First-principles data

| formula | symmetry | system | theory | result |
|---|---|---|---|---|
| Al2FeLa3O9 | P4/mmm | -3% axial strain in the [001] direction | CHGNet 0.3.0 (machine-learned potential) | energy relative to the unstrained cell 6.755 meV/atom; uniaxial stress, positive in tension -6.490 GPa |
| InGaAl2O6 | R3 | -0.8% biaxial strain in the (0001) plane | PET-OMat-S (machine-learned potential) | volume 10 Å³ per atom |
| AlB3N3Sb | Imm2 | - | LDA | hole mass (harmonic mean over directions) 0.499 m_e |
| ZrSnSe4 | P-4m2 | - | SevenNet-l3i5 (machine-learned potential) | formation energy -0.6 eV per atom |
| antifluorite K2Se | - | biaxially strained by +3% in the (001) plane, cell otherwise fixed | HSE06@PBE | calculated smallest direct gap 2.943 eV |
| WCdSr2O6 | Imm2 | - | PET-OMat-S (machine-learned potential) | energy relative to the I4/m structure 55.15 meV/atom |
| Pd2BaPSb | P4mm | (001) in-plane biaxial strain of +2% | PBE | calculated band gap 0.0 eV |
| Ge3Si5 | Pmm2 | (001) in-plane biaxial strain of +1.5% | PBEsol | lattice constant a 3.969 Å; lattice constant b 7.935 Å; lattice constant c 5.456 Å; density 3.462 g/cm³; mean distance to the nearest neighbour 2.394 Å; shortest distance from Ge to its first shell of neighbours 2.414 Å |
| Ni2Fe | Fmmm | - | MACE-MPA-0 (machine-learned potential) | volume 11 Å³ per atom |
| CoZnO2 | P3m1 | +2.4% biaxial strain in the (0001) plane, other dimensions held | PBEsol | mean distance to the nearest neighbour 1.978 Å; shortest distance from Co to its first shell of neighbours 1.949 Å; longest distance from Co to its first shell of neighbours 1.992 Å |
| LuAlO3 | P3m1 | - | PBE+D3(BJ) | electron effective mass 0.37 electron masses |
| Pb3C2Ge | P3m1 | (0001) in-plane biaxial strain of +1.5% | WC | density of states within about 0.2 eV of the Fermi level 0.239 states/eV per atom |